revTPSS predicts that Fe3Co (Imm2) (remark: doubtful: it includes the strain energy of another functional's geometry) has a formation energy per atom of 0.2 eV per atom.
GFN1-xTB (tight binding) gives SnGe7 (R3, #146) an average volume per atom of 23 A^3/atom.
rev-vdW-DF2 gives LiAuWCl6 (R3, #146) a D_calc of 4.933 g/cm³, a mean nearest-neighbour distance of 2.397 angstrom, an a-axis lattice constant of 6.399 angstrom, a lattice parameter c of 17.10 angstrom and an average of the 6 shortest interatomic distances from the W site of 2.370 angstrom.
PBE predicts that In2PSb (R3m, #160) (remark: without LO-TO splitting) has a top zone-centre optical mode of 280 cm-1.